Q: What does r2SCAN give for Cs2Cu(CO3)2 (space group Fdd2, No. 43)?
A: The theoretical band gap is 1.50 eV.

Task: estimate the HSE06 result for C9H10N4O2 (space group P-1, No. 2).
Answer: theoretical band gap 3.05 eV

Task: estimate the HSE06 result for EuLu2F8 (space group C2/m).
Answer: theoretical band gap 3.99 eV

Q: What does HSE06 give for CsOH (space group P21/m)?
A: The theoretical band gap is 5.11 eV.

Q: What does HSE06 give for NaEuGdH6 (space group P3)?
A: The theoretical band gap is 1.71 eV.

Q: What does HSE06 give for KGaThCl6 (space group P-31c, No. 163)?
A: The theoretical band gap is 4.64 eV.

Q: What does HSE06 give for Cd2MnS3 (space group Cm, No. 8)?
A: The theoretical band gap is 2.59 eV.

Q: What does HSE06 give for Na3ReBr2Cl6 (space group C2/m)?
A: The theoretical band gap is 0.66 eV.

Task: estimate the r²SCAN+rVV10 result for Rb3PCl6 (space group P21/c, No. 14).
Answer: theoretical band gap 3.33 eV

Q: What does HSE06 give for LiSr2GeH (space group P21/m, No. 11)?
A: The theoretical band gap is 1.08 eV.

Task: estimate the HSE06 result for C6H14AgClN2O4 (space group P21/m, No. 11).
Answer: theoretical band gap 6.02 eV

Task: estimate the HSE06 result for GdSeI (space group Pmmn, No. 59).
Answer: theoretical band gap 3.08 eV